First-principles data

According to rev-vdW-DF2, the dissociation step H2(a) → 2 H(a) on Ir(211) bearing an adlayer of 2.2 EtCp per square nanometre (periodic surface cell of 1.82 square nanometres) (remark: this method missed its lab check on clean surfaces' barriers; any barrier to entering the layer is left out; the saddle is mainly another motion than the bond's breaking) has an ETS − E(gas-phase reactant) of 0.00 eV.
According to rev-vdW-DF2, the surface reaction HCOOH(ads) → HCOO(ads) + H(ads) on Cp-covered Ru(0001) (1.3 Cp nm⁻²) (periodic surface cell of 1.59 square nanometres) (remark: this method missed its lab check on clean surfaces' barriers; any barrier to entering the layer is left out) has an ETS − E(gas-phase reactant) of -0.65 eV.
According to RPBE//rev-vdW-DF2, the reaction MoH2(EtCp)2* → MoH2(cyclo[C(CHCH3)CHCHCHCH])(EtCp)* + H* on Mo(110) precovered with 9.1 O per nm² (periodic surface cell of 1.75 square nanometres) has an ETS − E(gas-phase reactant) of 0.11 eV and an ETS(covered) − ETS(clean), both relative to the gas phase of 1.80 eV.
At the rev-vdW-DF2 level, RhH(CO)4* dissociation to RhH(CO)3* + CO* on CO-precovered Rh(111) (7.9 CO nm⁻²) (periodic surface cell of 1.01 square nanometres) (remark: this method missed its lab check on clean surfaces' barriers; the saddle has no imaginary mode on a rigid slab) shows an ETS − E(gas-phase reactant) of -2.52 eV and an ETS(covered) − ETS(clean), both relative to the gas phase of 0.92 eV.